Simulation summary

| Crystal | Space group | Functional | Remark | Enthalpy of mixing ΔH_mix from the P4/mmm end members MnPd and MnNi [meV/atom] |
|---|---|---|---|---|
| Mn2NiPd | P4/mmm | SevenNet-l3i5 (machine-learned potential) | doubtful: it relaxed to a cell whose proportions differ from the given one's by over 8% | 41.70 |